Calculated properties

clean amorphous Al2O3 surface, Cl atom (bonded to Al of the surface) of reacted AlMe2Cl (split into C2H6Al (on Al and O) and Cl (on Al)), coverage = 0.90/nm2 by r2SCAN ΔSCF on r2SCAN+rVV10 geometries (remark: not checked against measurements; one small patch, and a learned potential made the glass; other products may be lower) → core-level Cl 2p3/2 binding-energy shift (relative to Cl bonded to Al in gaseous AlMe2Cl) -1.02 eV, initial-state part of the Cl 2p3/2 shift (relative to Cl bonded to Al in gaseous AlMe2Cl) 0.08 eV, final-state (screening) part of the Cl 2p3/2 shift (relative to Cl bonded to Al in gaseous AlMe2Cl) -1.10 eV
β-Si3N4(0001) with 6.0 NH2 and 6.0 NH per nm², Cl atom (in Cl2Si; bonded to Si; one of 2 alike) of the adsorbed product of the step N-SiCl3* + H → N-SiCl2* + HCl (earlier: SiCl4 binds at N-H and loses Cl as HCl), coverage 0.67 per nm² by HSE06 ΔSCF on r2SCAN+rVV10 geometries (remark: not checked against measurements; the product may have lower forms) → Cl 2p3/2 XPS chemical shift referenced to the Cl atom bonded to Si in the free SiCl4 molecule -2.68 eV
hydroxylated monoclinic HfO2(-111), with 2.3 terminal OH and 2.3 bridging OH per nm², Cl atom (in C3H7Cl2Si; bonded to Si; accepting an H bond from O) of reacted Si(nPr)Cl3 (split into C3H7Cl2Si (on Hf and O) and Cl (on Hf)), coverage 0.76 per nm² by PBEsol ΔSCF on r2SCAN+rVV10 geometries (remark: not checked against measurements; other products may be lower) → core-level Cl 2p3/2 binding-energy shift (relative to Cl bonded to Si in gaseous Si(nPr)Cl3) -1.06 eV
(0001) surface of 4H-SiC with every top-layer Si atom terminated by a single OH, Cl atom (bonded to Al; accepting an H bond from O) of intact adsorbed AlMe2Cl, coverage = 1.02/nm2 by r2SCAN ΔSCF on r2SCAN+rVV10 geometries (remark: not checked against measurements; an idealized termination) → core-level Cl 2p3/2 binding-energy shift (relative to Cl bonded to Al in gaseous AlMe2Cl) -2.12 eV, initial-state part of the Cl 2p3/2 shift (relative to Cl bonded to Al in gaseous AlMe2Cl) -0.89 eV, final-state (screening) part of the Cl 2p3/2 shift (relative to Cl bonded to Al in gaseous AlMe2Cl) -1.23 eV
Al(111) (clean surface), Cl atom (bonded to Hf; one of 2 alike) of intact adsorbed HfCl4, coverage = 0.91/nm2 by PBEsol ΔSCF on r2SCAN+rVV10 geometries (remark: not checked against measurements) → Cl 2p3/2 binding energy plus the adsorbate-free surface's work function minus the 2p3/2 binding energy of Cl bonded to Hf in gaseous HfCl4 -3.41 eV
clean amorphous InGaZnO4 surface, Cl atom (in Cl2HSi; bonded to Si) of reacted SiHCl3 (split into Cl2HSi (on O and Zn) and Cl (on Ga)), coverage = 0.86/nm2 by r2SCAN ΔSCF on r2SCAN+rVV10 geometries (remark: not checked against measurements; one small patch, and a learned potential made the glass; other products may be lower) → Cl 2p3/2 XPS chemical shift referenced to the Cl atom bonded to Si in the free SiHCl3 molecule -0.75 eV, Cl 2p3/2 initial-state shift vs. Si-bound Cl in SiHCl3(g) 0.29 eV, screening term in ΔEB(Cl 2p3/2) relative to Si-bound Cl in SiHCl3(g) -1.04 eV
SiO2 (amorphous, dried, strained and exposed Si, free OH: 1.4/nm²), Cl atom (bonded to Mo; Cl-Mo 2.30 Å; one of 2 alike) of intact adsorbed MoOCl4, coverage = 0.69/nm2 by HSE06 ΔSCF on r2SCAN+rVV10 geometries (remark: not checked against measurements; one small patch, and a learned potential made the glass; the surface is metastable, as it has a lower form; at best metastable, as a reacted form is lower; less sure, as electrons probably drifted into a level that the hole pulls down) → Cl 2p3/2 XPS chemical shift referenced to the Cl atom bonded to Mo in the free MoOCl4 molecule -0.27 eV
AlN(10-10), with one F on each top Al and one H on each top N, Cl atom (bonded to Hf; one of 4 alike) of intact adsorbed HfCl4, coverage = 1.08/nm2 by r2SCAN ΔSCF on r2SCAN+rVV10 geometries (remark: not checked against measurements) → Cl 2p3/2 XPS chemical shift referenced to the Cl atom bonded to Hf in the free HfCl4 molecule -1.70 eV, Cl 2p3/2 initial-state shift vs. Hf-bound Cl in HfCl4(g) -0.83 eV, screening term in ΔEB(Cl 2p3/2) relative to Hf-bound Cl in HfCl4(g) -0.87 eV
Si(100)-(2×1), with one H on each dimer atom, Cl atom (bonded to Nb; Cl-Nb 2.33 Å; one of 4 alike) of intact adsorbed NbCl5, coverage 0.85 per nm² by PBEsol ΔSCF on r2SCAN+rVV10 geometries (remark: not checked against measurements; less sure, as electrons probably drifted into a level that the hole pulls down) → Cl 2p3/2 binding energy shift vs. Nb-bonded Cl in gaseous NbCl5 (Cl–Nb bond length 2.27 Å) -2.42 eV
Mo(110) (clean surface), Cl atom (bonded to 3 Mo of the surface; one of 2 alike) of reacted SiH2Cl2 (split into SiH2 (on Mo) and 2 × Cl (on Mo)), coverage = 0.89/nm2 by RPBE ΔSCF on r2SCAN+rVV10 geometries (remark: not checked against measurements; other products may be lower) → Cl 2p3/2 binding energy plus the adsorbate-free surface's work function minus the 2p3/2 binding energy of Cl bonded to Si in gaseous SiH2Cl2 -2.56 eV
bare CoSi2(111), ending in a Si-Co-Si trilayer, Cl atom (bonded to Al) of intact adsorbed AlCl3, coverage 0.91 per nm² by RPBE ΔSCF on r2SCAN+rVV10 geometries (remark: not checked against measurements) → Cl 2p3/2 binding energy plus the adsorbate-free surface's work function minus the 2p3/2 binding energy of Cl bonded to Al in gaseous AlCl3 -2.70 eV
Cu(111) (clean surface), Cl atom (bonded to Si) of intact adsorbed SiH3Cl, coverage = 1.14/nm2 by r2SCAN ΔSCF on r2SCAN+rVV10 geometries (remark: not checked against measurements; at best metastable, as a reacted form is lower) → Cl 2p3/2 binding energy plus the adsorbate-free surface's work function minus the 2p3/2 binding energy of Cl bonded to Si in gaseous SiH3Cl -2.27 eV, Cl 2p3/2 initial-state shift vs. Si-bound Cl in SiH3Cl(g), adsorbate-free surface work function added 0.60 eV, Cl 2p3/2 BE shift due to final-state effects, referenced to Cl bound to Si in SiH3Cl vapor (WF of the adsorbate-free surface added to the BE) -2.87 eV
bare NiSi(010), in the setting Pnma, whose b is the shortest axis, Cl atom (bonded to Zr, and to 2 Ni of the surface) of intact adsorbed ZrCl4, coverage 0.89 per nm² by PBEsol ΔSCF on r2SCAN+rVV10 geometries (remark: not checked against measurements; the thin slab distorts; the surface is metastable, as it has a lower form; a bond of the surface opens) → Cl 2p3/2 binding energy plus the adsorbate-free surface's work function minus the 2p3/2 binding energy of Cl bonded to Zr in gaseous ZrCl4 -1.99 eV
0.25 ML O(hcp)/Ru(0001)-(2×2), Cl atom (bonded to Ti, and to 3 Ru of the surface) of intact adsorbed TiCl4, coverage = 0.99/nm2 by r2SCAN ΔSCF on r2SCAN+rVV10 geometries (remark: not checked against measurements; partly dissociated, with a bond stretched by over 18%; at best metastable, as a reacted form is lower; a bond of the surface opens) → Cl 2p3/2 binding energy plus the adsorbate-free surface's work function minus the 2p3/2 binding energy of Cl bonded to Ti in gaseous TiCl4 -1.95 eV, Cl 2p3/2 initial-state shift vs. Ti-bound Cl in TiCl4(g), adsorbate-free surface work function added 0.83 eV, Cl 2p3/2 BE shift due to final-state effects, referenced to Cl bound to Ti in TiCl4 vapor (WF of the adsorbate-free surface added to the BE) -2.78 eV
W(110) (clean surface), Cl atom (bonded to 3 W of the surface; one of 4 alike) of the adsorbed product of the step MoCl3* → MoCl2* + Cl* (earlier: MoCl5 dissociates at its bond to Cl, then the fragment gives Cl to the face), coverage = 0.88/nm2 by RPBE ΔSCF on r2SCAN+rVV10 geometries (remark: not checked against measurements; one Cl had left the Mo atom beforehand, which the equation doesn't show; the product may have lower forms) → Cl 2p3/2 binding energy plus the adsorbate-free surface's work function minus the 2p3/2 binding energy of Cl bonded to H in gaseous HCl -3.22 eV
clean C54-TiSi2(001), Cl atom (bonded to H, and to Ti of the surface) of intact adsorbed HCl, coverage = 0.64/nm2 by PBEsol ΔSCF on r2SCAN+rVV10 geometries (remark: not checked against measurements; the thin slab distorts; the surface is metastable, as it has a lower form; at best metastable, as a reacted form is lower) → Cl 2p3/2 binding energy plus the adsorbate-free surface's work function minus the 2p3/2 binding energy of Cl bonded to H in gaseous HCl -2.50 eV
bare TiN(100) surface, Cl atom (bonded to Ti of the surface) of reacted Si(nPr)Cl3 (split into C3H7Cl2Si (on Ti) and Cl (on Ti)), coverage = 0.86/nm2 by PBEsol ΔSCF on r2SCAN+rVV10 geometries (remark: not checked against measurements; other products may be lower) → core-level Cl 2p3/2 binding-energy shift (relative to Cl bonded to Si in gaseous Si(nPr)Cl3, after adding the adsorbate-free surface's work function) -5.17 eV
Ir(111) slab with a p(2×2) array of O adatoms in threefold fcc positions (¼ monolayer), Cl atom (bonded to Si) of intact adsorbed SiHCl3, coverage = 0.98/nm2 by r2SCAN ΔSCF on r2SCAN+rVV10 geometries (remark: not checked against measurements; partly dissociated, with a bond stretched by over 18%; at best metastable, as a reacted form is lower) → Cl 2p3/2 binding energy plus the adsorbate-free surface's work function minus the 2p3/2 binding energy of Cl bonded to Si in gaseous SiHCl3 -3.07 eV, Cl 2p3/2 initial-state shift vs. Si-bound Cl in SiHCl3(g), adsorbate-free surface work function added -0.48 eV, Cl 2p3/2 BE shift due to final-state effects, referenced to Cl bound to Si in SiHCl3 vapor (WF of the adsorbate-free surface added to the BE) -2.59 eV
bare Rh(111), Cl atom (bonded to Al) of intact adsorbed AlMeCl2, coverage 1.01 per nm² by RPBE ΔSCF on r2SCAN+rVV10 geometries (remark: not checked against measurements) → core-level Cl 2p3/2 binding-energy shift (relative to Cl bonded to Al in gaseous AlMeCl2, after adding the adsorbate-free surface's work function) -2.49 eV
Pt(111) (clean surface), Cl atom (in ClMoO2; bonded to Mo) of the adsorbed product of the step MoO2Cl2 → MoO2Cl* + Cl*, coverage = 0.94/nm2 by r2SCAN ΔSCF on r2SCAN+rVV10 geometries (remark: not checked against measurements; the program warned about the relaxation's electronic state; the product may have lower forms) → Cl 2p3/2 binding energy plus the adsorbate-free surface's work function minus the 2p3/2 binding energy of Cl bonded to Mo in gaseous MoO2Cl2 -2.54 eV, Cl 2p3/2 initial-state shift vs. Mo-bound Cl in MoO2Cl2(g), adsorbate-free surface work function added -0.23 eV, Cl 2p3/2 BE shift due to final-state effects, referenced to Cl bound to Mo in MoO2Cl2 vapor (WF of the adsorbate-free surface added to the BE) -2.31 eV
bare GaN(10-10) surface, Cl atom (bonded to Ga of the surface) of the adsorbed product of the step HfCl4 → HfCl3* + Cl*, coverage = 1.01/nm2 by HSE06 ΔSCF on r2SCAN+rVV10 geometries (remark: not checked against measurements; the product may have lower forms) → Cl 2p3/2 XPS chemical shift referenced to the Cl atom bonded to Hf in the free HfCl4 molecule -3.15 eV
bare (100)-oriented germanium surface with asymmetric dimers in a primitive (2×2) pattern, Cl atom (in Cl3Hf; bonded to Hf, and to Ge of the surface) of the adsorbed product of the step HfCl4 → HfCl3* + Cl*, coverage = 0.78/nm2 by PBEsol ΔSCF on r2SCAN+rVV10 geometries (remark: not checked against measurements; the product may have lower forms) → Cl 2p3/2 XPS chemical shift referenced to the Cl atom bonded to Hf in the free HfCl4 molecule -2.03 eV
Co(0001) (clean surface), Cl atom (bonded to Mo, and to 2 Co of the surface; one of 2 alike) of intact adsorbed MoCl5, coverage = 1.19/nm2 by RPBE ΔSCF on r2SCAN+rVV10 geometries (remark: not checked against measurements; at best metastable, as a reacted form is lower) → Cl 2p3/2 binding energy plus the adsorbate-free surface's work function minus the 2p3/2 binding energy of Cl bonded to H in gaseous HCl -3.76 eV
fluorinated wurtzite ZnO(10-10), with 11.9 F per nm², Cl atom (in Cl3Hf; bonded to Hf, and to Zn of the surface) of reacted HfCl4 (split into Cl3Hf (on F, O and Zn) and Cl (on Zn)), coverage 0.75 per nm² by PBEsol ΔSCF on r2SCAN+rVV10 geometries (remark: not checked against measurements; the surface is metastable, as it has a lower form; other products may be lower) → Cl 2p3/2 XPS chemical shift referenced to the Cl atom bonded to Hf in the free HfCl4 molecule -0.41 eV
bare NiAl(110) surface, Cl atom (bonded to Ta) of intact adsorbed TaCl5, coverage = 1.08/nm2 by r2SCAN ΔSCF on r2SCAN+rVV10 geometries (remark: not checked against measurements; a charge-transfer final state, so the main line may lie higher) → shift in chlorine 2p3/2 binding energy, referred to the vacuum level by adding the adsorbate-free surface's work function, from that of Ta-bonded Cl lying 2.27 Å from its heavy neighbor in TaCl5 vapor -3.77 eV, final-state (screening) part of the Cl 2p3/2 shift (relative to Cl bonded to Ta in gaseous TaCl5, 2.27 Å from its heavy neighbour, after adding the adsorbate-free surface's work function) -2.17 eV
bare RuAl(110) surface, Cl atom (bonded to W) of intact adsorbed WCl5, coverage = 1.00/nm2 by PBEsol ΔSCF on r2SCAN+rVV10 geometries (remark: not checked against measurements; at best metastable, as a reacted form is lower; a charge-transfer final state, so the main line may lie higher) → Cl 2p3/2 binding energy plus the adsorbate-free surface's work function minus the 2p3/2 binding energy of Cl bonded to H in gaseous HCl -5.06 eV